Relaxed structures from a DFT study of these cases:
- a (111) superlattice of rock-salt SrO and BaO; 3 and 1 cation planes in turn, stress-free
- rock-salt BaO; stress-free

They can include metastable forms, forms that only their symmetry keeps from distorting, and reference structures, such as a clean host or a free molecule. Many lattices were held, and may come from another functional. Learned potentials proposed many of the starting structures, and made any amorphous part.

A crystal, started in the rock salt structure (BaSr3O4), relaxed in PBEsol with the lattice free:
{"group": "R-3m", "cell": {"a": 3.683, "c": 36.26}, "sites": [["Ba", "3b", 0, 0, 0.5], ["O", "6c", 0, 0, 0.121], ["O", "6c", 0, 0, 0.3737], ["Sr", "3a", 0, 0, 0], ["Sr", "6c", 0, 0, 0.2526]]}

A crystal, started in the rock salt structure (BaSr3O4), relaxed in r2SCAN+rVV10 with the lattice free:
{"group": "R-3m", "cell": {"a": 3.696, "c": 36.41}, "sites": [["Ba", "3b", 0, 0, 0.5], ["O", "6c", 0, 0, 0.1208], ["O", "6c", 0, 0, 0.3736], ["Sr", "3a", 0, 0, 0], ["Sr", "6c", 0, 0, 0.2527]]}

A crystal, started in the rock salt structure (BaSr3O4), relaxed in LDA with the lattice free:
{"group": "R-3m", "cell": {"a": 3.642, "c": 35.897}, "sites": [["Ba", "3b", 0, 0, 0.5], ["O", "6c", 0, 0, 0.1208], ["O", "6c", 0, 0, 0.3736], ["Sr", "3a", 0, 0, 0], ["Sr", "6c", 0, 0, 0.2528]]}
